Simulation summary

(110) tetragonal HfSiO4 surface [I41/amd, no. 141], film thickness 4.7 Å
functional: PBE
average distance from each atom to its closest neighbor: 1.736 Å
vertical distance between the film's topmost and bottommost nuclei: 4.261 Å
shortest nearest-neighbor distance: 1.647 Å

(001) orthorhombic BaH2 surface [Pnma, no. 62], film thickness 3.9 Å
functional: PBE
calculated VBM–CBM gap: 2.5 eV

TiGeO4 [Cmmm]
functional: PBEsol
remark: doubtful
static dielectric constant ε_0: 67

2H-NbS2, sheet, number of layers: 5
functional: PBE+D3(BJ)
WF: 6.1 eV

orthorhombic Li2CuAgGa4S8 [Amm2, no. 38]
functional: HSE06
calculated VBM–CBM gap: 2.5 eV

(001) monoclinic HfZrO4 surface [P21/c, no. 14], film thickness 8.0 Å
functional: PBE
remark: doubtful: it includes the strain energy of another functional's geometry
surface energy σ: 1.4 J/m²

VO2(B) [C2/m, no. 12], (100) facet, film thickness 5.7 Å
functional: r2SCAN
maximum local spin moment: 0.778 μB

(100) tetragonal LaSH surface [P4/nmm, no. 129], film thickness 12.2 Å
functional: PBE
conduction band minimum below the vacuum level: 3.0 eV

LaIrGe3 [I4mm]
functional: TPSS
average DOS within approximately ±0.4 eV of the Fermi level: 0.322 states/eV per atom

(010) monoclinic InSc2BN4 surface [Cm, no. 8], film thickness 3.4 Å
functional: PET-OMat-S (machine-learned potential)
remark: doubtful: the cells may differ in a second way, such as a distortion that only some of them made, so their differences needn't come from the stated change
surface energy σ: 0.5 J/m²

(100) monoclinic Ta2NbC3 surface [C2/m, no. 12], film thickness 6.7 Å
functional: PW91
average DOS within approximately ±0.2 eV of the Fermi level: 0.304 states/eV per atom

cubic YBi3Cl12 [Im-3m, no. 229]
functional: PET-MAD-S 1.6 (machine-learned potential)
remark: doubtful: the cell and its end members may not have kept one structure
mixing energy relative to BiCl3 and YCl3 in the Pm-3m structure: 3.094 meV atom⁻¹